Calculated properties

orthorhombic BaSb (Pnma) was studied in PBE, where its enthalpy of formation equals -0.86 eV per atom. monoclinic BBeCrO$_{4}$ (C2/m) was studied in PBE, where its enthalpy of formation equals -2.20 eV per atom. Within PBE, BeH(BH4) (I212121) is found to have an enthalpy of formation of -0.09 eV per atom. monoclinic Bi$_{2}$Se$_{5}$Tl$_{3}$ (C2/m) was studied in r2SCAN+rVV10, where its crystallographic density D$_{x}$ equals 8.24 g cm⁻³, its signed distance to the hull of all other phases (positive above) equals 35 meV per atom, its cohesive energy equals 3.01 eV per atom and its density of states at the Fermi level equals 0.36 per eV per atom. monoclinic Ba$_{2}$Cl$_{6}$Mg (P2$_{1}$/c) was studied in PET-MAD, harmonic, on a structure that the potential relaxed and DFT didn't, where its frequency of the softest zone-centre optic mode with a machine-learning interatomic potential (negative when imaginary) equals 55 cm-1, its highest Γ-point phonon frequency without LO-TO splitting (machine-learning potential) equals 325 cm-1, its lowest phonon frequency at cell-doubling wavevectors from a machine-learning potential (negative if imaginary) equals 28 cm-1, its imaginary soft-mode frequency from an ML potential (most negative value, 0 if none) equals 0 cm-1, its MLIP maximum phonon frequency equals 339 cm-1 and its mean phonon frequency ⟨ω⟩ (MLIP) equals 145 cm-1. Within r²SCAN, trigonal BMgSc (P-3m1) is found to have a mean atomic volume of 16.7 Å3/atom. Within r²SCAN, orthorhombic Cl$_{16}$Cs$_{8}$Cu$_{7}$ (Immm) is found to have a crystallographic density D$_{x}$ of 3.25 g cm⁻³, a signed distance to the hull of all other phases (positive above) of 18 meV per atom and a cohesive energy of 3.22 eV per atom. Within r²SCAN, rhombohedral Co$_{6}$Pt (R-3) is found to have a mean atomic volume of 11.6 Å3/atom. rhombohedral Al$_{3}$O$_{7}$P (R3m) was studied in PBE, where its mean atomic volume equals 10.4 Å3/atom. Within r2SCAN+rVV10, orthorhombic iodine monobromide (Cmcm) is found to have a magnetization M of 0.00 μB/atom. SiO2 (I4/m) was studied in r²SCAN, where its enthalpy of formation equals -3.00 eV per atom. As measured, SiO2 (α-quartz, P3121) has a formation enthalpy of -911 kJ/mol (298 K). triclinic F$_{8}$Mn$_{3}$ (P-1) was studied in r2SCAN+U, where its enthalpy of formation equals -2.79 eV per atom. NaCuSe (P4/nmm) (temperature: 300, doping: 20) was studied in r²SCAN, where its Fermi surface complexity factor at room temperature for an electron concentration of 10²⁰ cm⁻³ equals 0.7, its best-to-worst-axis S²σ ratio at room temperature, at the electron concentration that maximises the best-axis S²σ equals 1.2, its N$_{v}$*K* for holes (p = 10²⁰ cm⁻³, T = 300 K) equals 3.1 and its p-type power factor anisotropy at room temperature (best-axis peak over worst-axis value at the same doping) equals 19.1. Within a study of an altermagnet's splitting in HSE06 (with r2SCAN+U's k-mesh correction), orthorhombic erbium chromite (Pnma) (remark: from a coarse k-mesh) is found to have a HSE06-calculated average altermagnetic (AM) splitting of opposite-spin bands of 0.022 eV. Within vdW-DF-cx, rhombohedral I$_{6}$Mg$_{2}$Pb (R-3) is found to have an enthalpy of formation of -0.92 eV per atom. Within r2SCAN+rVV10, triclinic Bi$_{2}$O$_{8}$Pb$_{5}$ (P1) is found to have a crystallographic density D$_{x}$ of 9.13 g cm⁻³ and a cohesive energy of 4.13 eV per atom. Within r2SCAN+rVV10, tetragonal Cl$_{4}$I$_{2}$PtTl$_{2}$ (I4/mmm) is found to have a magnetization M of 0.00 μB/atom. TlAg3O3 (C2/m) was studied in r²SCAN, where its crystallographic density D$_{x}$ equals 8.40 g cm⁻³, its signed distance to the hull of all other phases (positive above) equals 188 meV per atom, its cohesive energy equals 2.94 eV per atom and its density of states at the Fermi level equals 0.16 per eV per atom. BaInI3 (R3c) was studied in HSE06, where its theoretical direct band gap equals 3.47 eV. Within r²SCAN, α-diplatinum silicide is found to have a crystallographic density D$_{x}$ of 14.99 g cm⁻³, a cohesive energy of 6.11 eV per atom and a density of states at the Fermi level of 0.23 per eV per atom. As measured, it has a density of 16.268 g/cm³ (X-ray). Within PET-OMATPES scaled to r2SCAN, in a cluster expansion on structures that the potential relaxed and DFT didn't, orthorhombic F$_{5}$O$_{2}$Ti$_{3}$ (Immm) (pair: F O) (remark: or higher) is found to have a DFT-scaled disordering temperature from a machine-learning potential's cluster expansion of 4000 K and a DFT-scaled temperature for complete loss of chemical long-range order from an MLIP cluster expansion (CE) of 4000 K. cubic perovskite TlNiF3 (Pm-3m) was studied in r²SCAN, where its frozen-geometry energy gain of ferromagnetic over antiparallel order equals -96.3 meV per magnetic atom, its Δ(E_↑↓ − E_↑↑) per 1% increase in cell volume equals 2.84 meV per magnetic atom, its excess volume ΔV/V of the FM configuration over the antiparallel configuration equals 0.71 %, its FM/AFM ratio of local magnetic moment magnitudes equals 1.03, its percentage loss of antiferromagnetic stabilisation energy (vs FM) under 1% tensile volumetric strain equals 2.9 % and its energy difference E$_{FM}$ − E$_{AFM}$ at the same geometry equals 96 meV per magnetic atom. Within r2SCAN+D3, monoclinic AuClHgS (P2$_{1}$/m) is found to have a mean atomic volume of 25.5 Å3/atom. Within spin-polarised G₀W₀@HSE06, MnFeF6 (P-1) (start: HSE06) is found to have a HSE06+G0W0 offset of the lowest empty d level above the conduction band minimum of 0.00 eV. tetragonal Ba$_{9}$Cs$_{2}$Se$_{9}$ (I4/mmm) was studied in r²SCAN, where its maximum atomic magnetic moment μ$_{max}$ equals 0.04 Bohr magnetons, its magnetization equals 0.01 T, its Fermi-level spin polarization magnitude equals 40 % and its energy of the lowest non-ferromagnetic order relative to the ferromagnetic state equals 21 meV per magnetic atom. Within r2SCAN+rVV10, orthorhombic Na(HF)$_{2}$F·H$_{2}$O (C222$_{1}$) (orbitals: F H Na O) is found to have a relative O-p weight at the valence band edge of the isolated layer of 95 %, a F s-orbital character of the CBM in the freestanding monolayer of 8 %, a F p-orbital character of the CBM in the freestanding monolayer of 1 %, a H s-orbital character of the CBM in the freestanding monolayer of 25 %, a Na s-orbital character of the CBM in the freestanding monolayer of 39 % and an O s-orbital character of the CBM in the freestanding monolayer of 8 %. tetragonal Al$_{8}$Rh$_{4}$Sc (I4/mmm) was studied in PBE, where its enthalpy of formation equals -0.78 eV per atom. Within HSE06, triclinic AuI$_{4}$Li (P-1) is found to have a theoretical direct band gap of 1.79 eV, a crystallographic density D$_{x}$ of 4.88 g cm⁻³ and a signed distance to the hull of all other phases (positive above) of -5 meV per atom. Within r²SCAN, tetragonal C$_{4}$TaTi$_{3}$ (I4/mmm) is found to have an enthalpy of formation of -0.97 eV per atom. orthorhombic AcNaO$_{2}$ (Pnma) was studied in r²SCAN, where its crystallographic density D$_{x}$ equals 6.63 g cm⁻³, its signed distance to the hull of all other phases (positive above) equals 21 meV per atom and its cohesive energy equals 5.35 eV per atom. rhombohedral Cu$_{3}$KP$_{2}$Rb$_{2}$ (R-3m) was studied in HSE06, where its theoretical direct band gap equals 2.10 eV. triclinic O$_{7}$P$_{2}$V (P1) was studied in r2SCAN+U, where its enthalpy of formation equals -2.27 eV per atom.